wurtzite aluminium nitride, substitutional Os on the Al site, charge -2, spin 3/2, about C3v symmetry, nucleus: N with 3 Al at 1.83 Å and 1 Os at 2.21 Å, 2.21 Å from the atom with the most spin, mean of 3 alike; hybrid DFT (HSE06); isotropic ¹⁴N hyperfine coupling a: 4.63 MHz; axial ¹⁴N hyperfine coupling b (A∥ = a + 2b): 0.57 MHz; quadrupole coupling eQVzz/h of ¹⁴N: 1.10 MHz; field-gradient asymmetry η: 0.35; net spin on the atom (in its Voronoi cell): 0.110 electrons; net s spin on the atom (in its PAW sphere): 0.005 electrons